First-principles data

Na<sub>2</sub>AgIn<sub>3</sub> in Cm | r2SCAN+rVV10 | K<sub>0</sub> 33 GPa
La<sub>2</sub>Sc<sub>3</sub>Ga<sub>4</sub> in P2<sub>1</sub>/c | r2SCAN+rVV10 | ΔH<sub>f</sub> -0.7 eV/atom
Ti<sub>6</sub>Ir<sub>7</sub>Ga<sub>16</sub> in Fm-3m, (100) surface plane | DFT-r2SCAN | γ<sub>surf</sub> 1.4 J/m2
Fe<sub>3</sub>Ni<sub>12</sub>Ge in P4/mmm | DFT-r2SCAN (remark: the magnetic order is undecided) | site magnetic moment (max.) 3.22 μ_B | magnetization 1.13 T | modulus of the electron spin polarization P(E<sub>F</sub>) 54 % | energy of the lowest non-ferromagnetic order relative to the ferromagnetic state 3 meV per magnetic atom
V<sub>5</sub>GeSi<sub>2</sub> in I4/mcm, (211) surface plane | DFT-r2SCAN | γ<sub>surf</sub> 2.5 J/m2
BaNb<sub>7</sub>O<sub>9</sub> in P4/mmm | DFT-r2SCAN | elongation of the equilibrium morphology 1 | flatness of the equilibrium crystal habit 1.36 | Wulff area fraction of the main facet family 52 % | weighted surface energy γ̄ (Wulff shape) 1.38 J/m2 | ΔE<sub>f</sub> (5 nm particle) -2.354 eV/atom
WCr<sub>2</sub> in Fd-3m | DFT-r2SCAN | ΔH<sub>f</sub> 0.3 eV/atom
CNGS (Ca<sub>3</sub>Ga<sub>3</sub>NbSi<sub>2</sub>O<sub>14</sub>), (10-10) surface plane | DFT-r2SCAN | E<sub>ads</sub> (NH<sub>3</sub>, metal/metalloid ion site) -1.11 eV